First-principles data

compound & symmetry & functional & remark & E$_{form}$ [eV atom⁻¹] \\
\hline
AuBeAs & P63mc & r2SCAN+D4 & - & -0.06 \\
Ca2Bi2AlBO8 & Cm & r2SCAN+D3(BJ) & doubtful: it includes the strain energy of another functional's geometry & -2.42 \\